Computed values

nickel cyclo[CCHCHCHCH] species on Al-terminated NiAl(100) by rev-vdW-DF2 => closest Ni(ads)–Al(surf) contact 2.31 Å, shortest adsorbate-surface Ni-Ni bond length 2.64 Å, closest C(ads)–Al(surf) contact 1.99 Å, length of the longest C-C bond within the adsorbed species 1.54 Å, max. Ni-C bond length (adsorbate) 2.22 Å